Calculated properties

When Co4HfZrSi4 in #123 (uniaxial strain ∥ [110]: +3.6%) is calculated with r²SCAN, the density of states within about 0.2 eV of the Fermi level is 0.571 states/eV per atom, the energy relative to the unstrained cell is 15.54 meV/atom and the uniaxial stress, positive in tension is 9.859 GPa.
We ran PET-MAD-S 1.6 (machine-learned potential) on ZnAg2Sn in #225 and found that its volume is 18.8 Å³/atom.